ferroelectric orthorhombic (Pca2_1) Hf<sub>0.5</sub>Zr<sub>0.5</sub>O<sub>2</sub>(111) sandwiched between short-circuited Rh(111) electrodes (6 cation planes thick, ordered alloy, fcc Rh strained to fit the film, abrupt single-domain model, polarization counted from cubic fluorite) was studied in r2SCAN+rVV10 (remark: not checked against measurements), where its minimum principal strain of the electrode matched to the film (tensile positive) equals 0.5 % and its maximum in-plane principal strain applied to the electrode to match the film (positive for tension) equals 3.2 %.
Within r²SCAN, O-deficient site (V_O) with added N close to the a-HfO<sub>2</sub>/a-InGa<sub>3</sub>Zn<sub>2</sub>O<sub>8</sub> interface (0.1 Å into the amorphous HfO2 from interface 2) (remark: one site in one model; the defect moves or rebonds away from this site; a lower structure may be missing; includes a wider rearrangement of the stack; its depth differs with its charge; not checked against measurements) is found to have an energy released on binding a free N atom, with the Fermi level at the valence-band maximum of amorphous InGa<sub>3</sub>Zn<sub>2</sub>O<sub>8</sub> of 3.94 eV and a N binding energy with E<sub>F</sub> at midgap of a-InGa<sub>3</sub>Zn<sub>2</sub>O<sub>8</sub> (free-atom reference, positive = bound) of 2.23 eV.
an O vacancy near the interface of HfO2/SiO2 on Si(110) (0.6 Å into the amorphous SiO2 from interface 2, the first interface of SiO2 with HfO2, at a site bonded to 2 Hf + 1 Si, Fermi level at the VBM of Si, against O2 molecules) was studied in HISS (remark: one site in one model; not checked against measurements), where its formation energy for a defect charge of 0 equals 6.23 eV.
Within PBEsol, the Al<sub>Ni</sub> defect in nickel disilicide (NiSi<sub>2</sub>) in Fm-3m (remark: not checked against measurements) is found to have a relaxation volume ΔV<sub>rel</sub> of 12.6 Å^3, a slope of the defect formation energy versus biaxial strain in the (001) plane (tensile positive) of -72 meV/% and a slope of defect formation energy vs. axial tensile strain, uniaxial stress in the [100] direction of -21 meV/%.
The reaction HfH3* + Cl* → Hf vacancy + HfH3Cl(g) at a top Hf atom (originally bonded to 4 O and 3 Cl) on Cl-terminated (-111) surface of monoclinic HfO<sub>2</sub> with 9.2 Cl atoms per nm² (1.31 nm² cell) was studied in ωB97M-V//r2SCAN+rVV10 (remark: not checked against measurements; includes the strain of a crowded layer; may include a rearrangement of the surface), where its energy required for desorption of the etch product equals 5.66 eV.
Within optB88-vdW//r2SCAN+rVV10, the reaction HfI4 → HfI4* (between the inhibitors) at a full inhibitor layer of ethanol (bound by EtOH → C2H5O* + ½ H2; 5.7 per nm²), less one molecule per cell, on bare ruthenium(0001) (1.57 nm² cell) (remark: not checked against measurements; the inhibitors move aside, over an unknown barrier) is found to have a reaction energy to the adsorbed products, relative to the separated reactants of -2.92 eV.
the gas-phase dissociative ionization e⁻ + IrF2Cl → IrF2⁺ + Cl + 2 e⁻ was studied in CCSD(T)//ωB97X-D3(BJ) (remark: not checked against measurements), where its 0 K thermochemical threshold energy equals 13.02 eV.
the gas-phase ion-pair dissociation e⁻ + AlClI → AlCl⁺ + I⁻ + e⁻ was studied in CCSD(T)//ωB97X-D3(BJ) (remark: not checked against measurements), where its 0 K thermochemical threshold energy equals 7.79 eV.
Within r2SCAN+rVV10, the etch step (*Si)(*SiH)SiF2 + HCl(g) → (*Si)SiClF2 + *SiH2 (HCl breaking the Si-Si chain bond; once the site has reacted with 1 HF) on Si(110), with one H on each top Si atom (1.25 nm² cell) (remark: its k-points omit Γ, so the gap may be too wide) is found to have a vacuum-aligned HOMO level of the starting slab of -5.50 eV and a lowest unoccupied level of the slab relative to the vacuum level before reaction of -3.45 eV.
Within r2SCAN+rVV10, rutile TiO2 with 4 interstitial H and 1 Ti vacancy in 8 formula units (lowest arrangement found, stress-free, space group P1, the ideal rutile cell's axes a ≤ b) (remark: not checked against measurements; undoped rutile TiO2 comes out much too soft; includes local shifts around the defects) is found to have an average Ti polar off-centering along a of 0.018 Å, an average polar displacement of Ti along b of 0.060 Å, an average polar displacement of Ti along c of 0.065 Å and an ionic polarization calculated from formal charges of 13.8 μC cm⁻².
Within r²SCAN, Si_db + H (site back-bonded to three Si) near the interface of a Si<sub>2</sub>N<sub>2</sub>O film on a Si(001) substrate (1.0 Å into the Si from interface 2) (remark: one site in one model; this method missed its lab check) is found to have a Si–H separation at charge state 0 of 1.475 Å, a harmonic Si-H stretch wavenumber, charge state 0 of 2279 cm-1, a fundamental Si-H stretch frequency (anharmonic), charge state 0 of 2219 cm-1, a harmonic Si-D stretching-mode wavenumber in the 0 charge state of 1640 cm-1 and an anharmonic stretch wavenumber of the Si-D bond, charge 0 of 1609 cm-1.
Within RPBE//rev-vdW-DF2, AlCl2F* → AlCl2* + F* on Al/Rh-terminated RhAl(110) (remark: this method puts whole depositions too far uphill) is found to have a Δ<sub>r</sub>E for separately adsorbed species of 0.48 eV.
Within r2SCAN with HSE06 band edges, the B<sub>O</sub> defect in ordered Hf<sub>0.5</sub>Zr<sub>0.5</sub>O<sub>2</sub> in P2<sub>1</sub> (an ordered alloy, on the 2a site with 2 Zr + 1 Hf + 1 O neighbours at a mean 2.21 Å) (remark: a charge may not be stable; such peaks were too low in GaN) is found to have an emission maximum assuming radiative hole capture by a center of charge +2 of 2.38 eV.
silica (SiO<sub>2</sub>) in P3<sub>1</sub>21 (α-quartz structure, in uniaxial strain normal to (10-10), lateral lattice held) was studied in r²SCAN, where its longitudinal elastic constant C<sub>L</sub> in the small-strain limit equals 79.0 GPa.
Within r2SCAN+rVV10//rev-vdW-DF2, cyclo[CCCHCHCHCH] adsorbed on Mo(110) (remark: the same calculation in rev-vdW-DF2 missed its lab check) is found to have a formation energy relative to CH<sub>4</sub>(g) and H<sub>2</sub>(g) of 5.79 eV.
An In atom (bonded to 5 O; 3.37 Å from the defect) at an O vacancy holding two H (charge +2; as one H on metal and a hydroxyl; the missing O was bonded to 2 In and 2 Zn; nearest metals In at 2.0 Å, In at 2.2 Å, Zn at 2.2 Å, Zn at 2.3 Å and Ga at 3.4 Å) in amorphous InGaZnO4 of low density (5.24 g/cm³) was studied in LAK on r2SCAN geometries (remark: such values missed their lab check, which had only other elements; a learned potential made the glass), where its ¹¹⁵In NMR quadrupolar coupling parameter C_Q equals -227 MHz.
Within r2SCAN+rVV10, the nonpolar orthorhombic Pbcn polymorph of HfO<sub>2</sub> in which Y occupies 3.12% of the metal positions and F occupies 1.56% of the anion positions (stress-free, one quasi-random Hf31YO63F cell) is found to have an effective coordination number of Y of 5.9, an average bond length of Y of 2.214 Å, an effective coordination number of Hf of 5.8, an average bond length of Hf of 2.081 Å, an effective coordination number of O of 2.9 and an average bond length of O of 2.082 Å.
Within HSE06, N-substituted o-Hf<sub>0.5</sub>Zr<sub>0.5</sub>O<sub>2</sub> (Pca2₁, polar) with N on 6.25% of anion sites and compensating vacancies on 3.12% of O sites (stress-free, one quasi-random Hf16Zr16O58N4 cell) (remark: not checked against measurements) is found to have an orientationally averaged ε<sub>∞</sub> of 4.73.
The reaction As-Se + H2O → As-OH + H-Se of one molecule with one As-Se bond in amorphous As2Se3 (at one 2.52 Å bond picked for a low transition state, with the attacked As bonded to 3 Se, and the leaving Se to 2 As at an angle of 87° to the bond) was studied in r2SCAN on r2SCAN+rVV10 geometries (remark: barely checked against measurements; a learned potential made the glass; probably about 0.2 eV too low, to judge by coupled cluster on molecules), where its E<sub>act</sub> with respect to the molecule's most favorable state next to the bond equals 0.64 eV.
The C vacancy in 4H-silicon carbide (4H polytype, quasi-cubic (k) C site, charge +2, no free-carrier scattering, averaged over directions) was studied in HSE06 (partly with r2SCAN force constants) + T-matrix and Boltzmann transport (remark: the same calculation in r2SCAN missed its lab check on dopants that give free carriers; the defect's scattering is probably a little low; from a small supercell, whose images affect the defect strongly; a lower structure may have been missed; this charge state may not be the stable one), where its defect concentration at which κ<sub>latt</sub>(300 K) is 10% below its defect-free value equals 2.4e+18 cm^-3 and its defect concentration at which κ<sub>latt</sub>(300 K) is 50% below its defect-free value equals 5.3e+19 cm^-3.
amorphous Ta36Si54N10 (melt-quenched) was studied in PBEsol (remark: a learned potential made the glass), where its mass per unit volume equals 9.06 g/cm^3.
Within B2GP-PLYP-D3(BJ)//ωB97X-D3(BJ), the gas-phase dissociative electron attachment e⁻ + WOF2 → WF2⁻ + O (remark: not checked against measurements; a ground state's spin is unsure) is found to have a 0 K thermochemical threshold energy of 6.66 eV.
HBr adsorption on GaN(0001) covered by OH on 0.75 and H<sub>2</sub>O on 0.25 of the top Ga atoms (coverage 0.95 per nm², intact) was studied in r2SCAN+rVV10 (remark: the slab has an unscreened polarization field; the surface is metastable, as it has a lower form; at best metastable, as a reacted form is lower in r2SCAN+rVV10), where its slab deformation energy equals 0.05 eV, its deformation energy of the adsorbate equals 0.01 eV, its interaction energy between the distorted adsorbate and distorted surface equals -0.31 eV, its nonlocal dispersion contribution to the adsorption energy equals -0.12 eV, its ΔZPVE upon adsorption equals 0.04 eV and its harmonic wavenumber of the highest-frequency adsorbate mode equals 2407 cm-1.
the aqueous reaction HF + Si(NH2)2(NHSiH3)2 → NH3 + SiF(NH2)(NHSiH3)2 (undissociated molecules at 1 mol/L in pure water, no explicit solvent) was studied in DLPNO-CCSD(T)/CBS//B3LYP-D4 plus ωB97M-V/SMD solvation (remark: checked against only a few measurements; the continuum hydrates HF too weakly), where its free-energy change ΔG from reactants to products at 25 °C equals -91.0 kJ/mol.